DFT results

## Hf<sub>3</sub>Nb<sub>4</sub>C<sub>3</sub>N<sub>4</sub> (space group #8), +1% [010] uniaxial strain
SevenNet-l3i5 (machine-learned potential) results
strain energy: 1.072 meV per atom
applied uniaxial stress (σ > 0 for tension): 2.974 GPa